Calculated properties

formula & functional & remark & formation energy (against BH3(g), H2O(g), CH4(g), HF(g) and H2(g)) [eV] \\
\hline
BOC(CF3)(CHC(CF3)(O)) adsorbed on Ir(100) & rev-vdW-DF2 & this method missed its lab check & 5.41 \\